Calculated properties

compound; symmetry; case; theory; result
Al₃In₂P₃As₂; R3m; biaxially strained by +2.4% in the (0001) plane; HSE06+D3(BJ); calculated band gap 2.04 eV
SnSi₅Ge₆; Pm; shear strain of +3.6% between the [010] and [100] directions; GFN1-xTB (tight binding); "ΔE vs. the undeformed cell 3.541 meV/atom; shearing stress (τ) 1.320 GPa"
MnSe; Fm-3m; at the lattice parameters of MnS; r2SCAN meta-GGA; "electronic density of states near the Fermi level (within about 0.2 eV) 0.363 states/eV per atom; mean Fermi velocity ⟨v_F⟩ 6.934 10⁵ m/s; spin polarization near the Fermi level 4.31 %; maximum atom-resolved spin moment 4.143 μB"
Mo₂W₅; I4/mmm; biaxially strained by -1.2% in the (001) plane; EAM (force field); "ΔE vs. the undeformed cell 7.818 meV/atom; ⟨σ_∥⟩ (tension positive) -6.601 GPa"